First-principles data

DFT (PBE) gives LiMgGa (P-62m) a magnetic moment per atom of 0.0 Bohr magnetons per atom.
r2SCAN+rVV10 predicts that SrSn2Br2F4 (#139) has a magnetic moment per atom of 0.0 Bohr magnetons per atom.
r2SCAN meta-GGA predicts that LiAl(CN2)2 (#12) has a magnetic moment per atom of 0.0 Bohr magnetons per atom.
r2SCAN+rVV10 gives CrTeCl (P3m1) (remark: the magnetic order is undecided) a magnetic moment per atom of 1.0 Bohr magnetons per atom.
r2SCAN+rVV10 predicts that CsN3 (#12) has a magnetic moment per atom of 0.0 Bohr magnetons per atom.
HSE06+D3 predicts that AgHgGaTe3 (Cm) has a magnetic moment per atom of 0.0 Bohr magnetons per atom.
vdW-DF-cx gives Li2TeCl6 (#162) a magnetic moment per atom of 0.0 Bohr magnetons per atom.
r2SCAN+rVV10 gives TaSbBrF7 (P1) a magnetic moment per atom of 0.0 Bohr magnetons per atom.
r2SCAN+rVV10 predicts that KLa2GeCl2 (P-3m1) has a magnetic moment per atom of 0.0 Bohr magnetons per atom.
r2SCAN+rVV10 predicts that Na2ZrO3 (#15) has a magnetic moment per atom of 0.0 Bohr magnetons per atom.
r2SCAN meta-GGA predicts that HgGa2Te4 (Cmc21) has a magnetic moment per atom of 0.0 Bohr magnetons per atom.
r2SCAN+rVV10 gives Cs3Ge2Br9 (#156) a magnetic moment per atom of 0.0 Bohr magnetons per atom.